A (001) film of Nb2VC2 (about 11 Å thick (on the ordered crystal's own axes), with W for the outermost V) was studied in HSE06, where its N(E) within ~0.2 eV of E_F equals 0.467 states/eV per atom.